CaYAg6 (Pm-3) / r2SCAN / Re εr at 633 nm wavelength: -5.0 / ε″(633 nm): 29
Mo2CoIr (Pmm2) / r2SCAN / principal EFG component Vzz at the Co site: 3.17 ×10²¹ V/m² / (Vxx − Vyy)/Vzz at the Co site: 0.04 / magnitude of the Co quadrupole coupling constant: 32.2 MHz / highest nuclear quadrupole resonance frequency of cobalt: 6.89 MHz
HoPt4In (F-43m) / r2SCAN / shear modulus G: 60.3 GPa / Young's modulus (Y): 163 GPa / lateral contraction ratio ν: 0.35 / density: 16.2 g cm⁻³ / modulus of hydrostatic compression: 182 GPa / universal elastic anisotropy index: 0.56
La3Ni3Si (C2/m) / r2SCAN / average Bader volume of La: 24.6 Å3 / average Bader volume of Ni: 20.4 Å3 / average Bader volume of Si: 18.6 Å3